Simulation summary

According to r2SCAN+rVV10//rev-vdW-DF2, the reaction Ir(hfac)(CO)2(g) + 10 H2O(g) → Ir(s) + 7 CO2(g) + 15/2 H2(g) + 6 HF(g) (hfac: hexafluoroacetylacetonate) (remark: this method missed its lab check, putting depositions too far uphill) has a ΔE_elec of reaction of 0.75 eV, a reaction free energy at 200 °C with each gas at 1 bar of -6.39 eV, a reaction free energy at 300 °C with each gas at 1 bar of -7.54 eV and a reaction free energy at 400 °C with each gas at 1 bar of -8.73 eV.
At the PBE0-D3(BJ)/SMD//B3LYP-D4 level, the SiF3-SiH2SiH3 + HO2⁻ reaction in water (Si–Si bond oxidation, silicon cluster model) (3 further explicit waters, etchant at 1 mol/L, multistep oxidation) (remark: this method missed its lab check; another path, with a much lower barrier, may be taken instead) shows an effective activation Gibbs energy at 25 °C (maximum rise above the lowest preceding minimum, reactants included) of 61.8 kJ/mol and a base-10 logarithm of the per-bond Eyring rate in s⁻¹ at 25 °C and an etchant concentration of 1 mol L⁻¹ of 2.0.
According to transition-state theory on HSE06-D3(BJ)//r2SCAN+rVV10 with a ωB97M-V cluster correction, the etch step (*Ge)GeH2F + HCl(g) → *GeH + GeH2ClF(g) (HCl breaking the last Ge-Ge back bond) on Ge(111) with a single hydrogen atom chemisorbed on each first-layer germanium atom (1.25 nm² cell) (remark: r2SCAN+rVV10 missed its lab check on barriers) has a decadic logarithm of the barrier-crossing frequency per vacant site in s⁻¹ from the gas at 1 Torr and 25 °C of -20.1, a decadic logarithm of the barrier-crossing frequency per vacant site in s⁻¹ from the gas at 1 Torr and 250 °C of -10.3, a decadic logarithm of the barrier-crossing frequency per vacant site in s⁻¹ from the gas at 1 Torr and 600 °C of -5.0, a log₁₀ of the surface reaction rate constant k (s⁻¹) from the adsorbed state at 25 °C of -15.5, a log₁₀ of the surface reaction rate constant k (s⁻¹) from the adsorbed state at 250 °C of -3.7 and a log₁₀ of the surface reaction rate constant k (s⁻¹) from the adsorbed state at 600 °C of 2.5.
According to RPBE//rev-vdW-DF2, the reaction W(CH3)Br4* + H* → WBr4* + CH4* on the W(110) surface (remark: this method puts whole depositions too far uphill) has an energy change of the surface reaction, each species adsorbed on its own of -0.28 eV.
According to rev-vdW-DF2, the band of the rock of CH3 bonded to Ge (mixed with the scissor of GeH2 bonded to C and Si; the higher in wavenumber of 2 such; one mode per cell) at the reacting site after the step GeH3CH3(g) → GeH2CH3* + H* (at the two atoms of one dimer (bare Si and bare Si)) on clean Si(001)-2×1 (2.4 nm² cell) (remark: the product may have lower forms) has a harmonic wavenumber of 845 cm^-1.
At the harmonic transition-state theory on RPBE//rev-vdW-DF2 level, the reaction Rh(hfac)(CO)2* → Rh(CF3C(O)CC(CF3)O)(CO)2* + H* on Rh(211) precovered with 5.6 O per nm² (1.78 nm² cell, hfac: hexafluoroacetylacetonate) (remark: may be too fast, as any rise to the separated fragments isn't counted; the reactant is unbound in this method, so this means little) shows a log10 kf(200 °C) in s⁻¹ of -6.5, a log10 kf(300 °C) in s⁻¹ of -3.0 and a log10 kf(400 °C) in s⁻¹ of -0.6.
According to r2SCAN on HSE06 geometries, the Ca_Hf-F_O complex in monoclinic hafnium oxide (No. 14) (charge 0, spin 1/2, on the O site with 3 Hf at a mean 2.08 Å, about C1 symmetry, nucleus: Ca with 1 F at 2.23 Å and 6 O at 2.25 to 2.38 Å, part of the defect, 2.35 Å from the atom with the most spin) (remark: this charge is never the stable one; the isotropic part lacks core polarization) has an a_iso for calcium-43 of -10.3 MHz and an anisotropic ⁴³Ca hyperfine constant b (A∥ = a + 2b) of -2.67 MHz.
According to HSE06 ΔSCF on r2SCAN geometries, an O atom (neighbours Zn at 1.96 Å (which has 5 O), In at 2.11 Å (6 O), In at 2.13 Å (3 O); 3.06 Å from the defect) at an O vacancy with one H 3.6 Å away (charge -1; as H on metal; the missing O was bonded to 3 In and 1 Zn; the metals nearest to the vacant site are In at 1.7 Å, In at 2.0 Å, In at 2.3 Å, In at 3.5 Å and In at 3.9 Å) in non-crystalline In–Ga–Zn oxide with [In]:[Ga]:[Zn] = 10:1:1 (remark: not checked against measurements; a learned potential made the glass; it may ionize in a larger cell; metals trap two of the electrons, and in HSE06 such forms are almost never as stable as charge +1; without the cell's charged background, about 0.2 eV higher per unit of positive charge) has an O 1s XPS binding energy shift vs. the mean over O atoms in the defect-free film of -0.39 eV.
At the DD-RSH-CAM level, an As_i center in orthorhombic antimony selenide (No. 62) (remark: a lower state may be missing; a charge may not be stable; this method missed its lab check) shows a (-/3-) CTL above the VBM of 1.27 eV and a (-/3-) CTL below the CBM of 0.11 eV.
According to r2SCAN+rVV10, polar orthorhombic (Pca21) Hf0.5Zr0.5O2 with Y on 12.5% of the cation sites and compensating vacancies on 3.12% of the O sites (clamped to the polar phase's (111) plane at -2% biaxial strain, in its own lowest orientation, one quasi-random Hf14Zr14Y4O62 cell) (remark: not checked against measurements) has a pseudocubic short-axis length of 5.066 angstrom, a second-longest pseudocubic lattice parameter of 5.101 angstrom and a longest pseudocubic lattice parameter of 5.208 angstrom.
According to RPBE//rev-vdW-DF2, the reaction H2O* + O* → 2 OH* on Ru/Si-terminated CsCl-type RuSi(110) precovered with 14.4 Si per nm² (0.97 nm² cell) (remark: the surface itself rearranges; an adsorbed state may be short-lived) has an activation energy of the reverse reaction from the separately adsorbed products of 1.18 eV.
According to DFT-PBEsol, O interstitial migration in cadmium telluride (CdTe) (path: the lowest for long-range travel, charge 0) (remark: not checked against measurements) has a migration energy ΔEm of 0.69 eV.